DFT results

Ba2CaCl6 (space group P-62m, No. 189), lattice fixed to that of Ba2SrCl6; PET-OMat-S (machine-learned potential); lowest optical phonon at the zone centre (negative if imaginary) 47.80 cm⁻¹